Calculations on a (001) slab of orthorhombic Pb2CdS3 (space group Immm) (6.1 Å slab) with HSEsol yield a VBM depth below vacuum of 4.64 eV.

With PBEsol, we obtain for tetragonal Nb2WGe2 (space group P4/mbm) a bulk modulus B0 of 210 GPa.

With vdW-DF3-opt1, we obtain for Sc substituting for Ga in rock-salt GaN (space group Fm-3m) (1 in 16) a ΔE_sub of -3.97 eV.

Calculations on aluminum-site indium (In_Al) in monoclinic Mg2RhAl4Ge2 (space group C2/m) (1 in every 16 substituted) with PET-OMAD-S (machine-learned potential) yield a ΔE_sub of 0.81 eV.

Calculations on the (010) surface of ScAsTe (space group Pnma) (9.7 Å film) with MS1 yield an E_vac − EF of 4.53 eV.

With SevenNet-0 (machine-learned potential), we obtain for orthorhombic Ti3NbIr4Co4 (space group Imm2) a maximum phonon frequency at Γ (simulation cell) of 206.6 cm⁻¹ and a ΔH_mix relative to NbIrCo (P63/mmc) and TiIrCo (P63/mmc) of -4.278 meV/atom.

With HSE06, we obtain for orthorhombic In3GaAl2P6 (space group C222) a strong optical absorption onset E_onset at 10 μm⁻¹ of 3.227 eV, a reflectance at 589 nm of 25.95 %, a refractive index n (λ = 589 nm) of 3.077, an absorption index k at 589 nm of 0.001, a refractive index n (λ = 193 nm) of 2.167 and an absorption index k at 193 nm of 2.592.

Calculations on orthorhombic HfPdSi2 (space group Pmc21) with HSE06 yield a mean density of states in a window of roughly ±0.2 eV centred on EF of 0.397 states/eV per atom.

With HISS, we obtain for B1 NbC a mean density of states in a window of roughly ±0.4 eV centred on EF of 0.269 states/eV per atom.

Calculations on rhombohedral ordered Sn0.1875Si0.3125Ge0.5 (space group R3m) with LDA yield a mean density of states in a window of roughly ±0.4 eV centred on EF of 0.084 states/eV per atom.

With r2SCAN+SOC, we obtain for gold-site antimony (Sb_Au) in monoclinic TiAu4 (space group C2/m) (1 in every 24 substituted) a mean density of states in a window of roughly ±0.4 eV centred on EF of 0.626 states/eV per atom.

With r2SCAN, we obtain for tin-site aluminum (Al_Sn) in tetragonal Ti2ZnSn (space group P4/mmm) (1 in every 8 substituted) a mean density of states in a window of roughly ±0.4 eV centred on EF of 0.721 states/eV per atom.

Calculations on the (11-20) surface of Co2PdNi4 (space group R3m) (3.8 Å film) with r2SCAN yield a theoretical bandgap of 0.00 eV.

With LDA, we obtain for a neutral uranium-on-nickel antisite defect (U_Ni) (6-fold site) in cubic UNi5 (space group F-43m) (24-atom host supercell, Ni-rich regime) (remark: doubtful: it includes the strain energy of another functional's geometry) a formation energy E_f of 3.45 eV.

With TPSS, we obtain for a sheet of In4AlGa3S6Se2 (remark: doubtful: it includes the strain energy of another functional's geometry) an E_form of -0.61 eV per atom.

Calculations on tetragonal ordered LiAl0.25Ga0.75Se2 (space group I-4m2) with PET-MAD-S 1.6 (machine-learned potential) yield a S-wave velocity of the polycrystalline material of 2.263 km/s and a Debye temperature from elastic constants of 263.9 K.

With HSE06, we obtain for a (100) slab of monoclinic IrCo7Ni2 (space group C2/m) (18.7 Å slab) (remark: doubtful: it includes the strain energy of another functional's geometry) a surface formation energy of 2.05 J m-2.

With MACE-MPA-0 (machine-learned potential), we obtain for tetragonal LaPrLi2In10 (space group I4/mmm) a GH of 23.63 GPa, a Hill-averaged Young's modulus of 58.51 GPa, a maximum phonon frequency at Γ (simulation cell) of 354.2 cm⁻¹, a ΔH_mix relative to LaLiIn5 (P4/mmm) and PrLiIn5 (P4/mmm) of 0.230 meV/atom, a Poisson's ratio (Voigt–Reuss–Hill average) of 0.238 and a polycrystalline longitudinal sound velocity of 3.197 km/s.

Calculations on monoclinic ordered Sn0.5Ge6.5C (space group Cm) with r2SCAN yield a mean density of states in a window of roughly ±0.4 eV centred on EF of 0.101 states/eV per atom.

With r2SCAN, we obtain for tantalum-site aluminum (Al_Ta) in wolframite-type GaTaO4 (1 in every 4 substituted) a total magnetic moment per cell of 2 μB and a highest spin moment of any atom of 0.703 μB.

Calculations on a neutral calcium-site vacancy (V_Ca) in cubic NaCaCrH6 (space group F-43m) (36-atom supercell, referenced to the pure elements) with HSE06 (remark: doubtful: it includes the strain energy of another functional's geometry) yield a formation energy E_f of 7.60 eV.

With r2SCAN, we obtain for selenium-site antimony (Sb_Se) in a sheet of CdPSe2S (1 in every 12 substituted) a lattice constant a of 6.375 Å, a length of lattice vector b of 11.37 Å, a thickness excluding van der Waals radii of 3.950 Å, a d_avg (doped site to nearest atom) of 2.498 Å and a relative change in area per atom of 0.279 %.

With optPBE-vdW, we obtain for aluminum-site mercury (Hg_Al) (next to 7 Al and 5 W) in monoclinic W2MoAl8 (space group C2/m) (1 in every 24 substituted) (remark: doubtful: it includes the strain energy of another functional's geometry) a ΔE_sub of 2.33 eV.

Calculations on bromine-site sulfur (S_Br) (next to 2 Mg and 1 Ni) in monoclinic Mg2NiBr6 (space group C2/m) (1 in every 18 substituted) with r2SCAN+rVV10 yield a lattice constant a of 13.99 Å, a length of lattice vector b of 3.753 Å, a c lattice constant of 9.038 Å, an avg. dopant–NN distance (3 neighbors) of 2.415 Å and a change in average atomic volume of -0.448 %.